DFT results

CoPt3 (space group Pm-3m), Re substituting for Co, 1 in 8
functional: N12
density of states within about 0.4 eV of the Fermi level: 1.327 states/eV per atom
spin polarisation near the Fermi level: -37.81 %
net spin moment of the cell: 19.25 μB
largest spin moment on one atom: 1.887 μB

La1 O1 P1 Ti1 (space group P4/nmm), substitutional Y on the La site (Y<sub>La</sub>), substitution level 1/8
functional: HSE12
density of states within about 0.4 eV of the Fermi level: 0.291 states/eV per atom